When SrCaTiMnO6 (Pmmm) (-0.75% biaxial strain in the (001) plane) is calculated with PBEsol, the distance from Ti to its farthest first-shell neighbor is 1.928 Å and the ε⊥ (normal to the (001) plane) is 0.505 %.
We ran PBEsol on TiSi (Cmmm) and found that its distance from Ti to its farthest first-shell neighbor is 2.791 Å.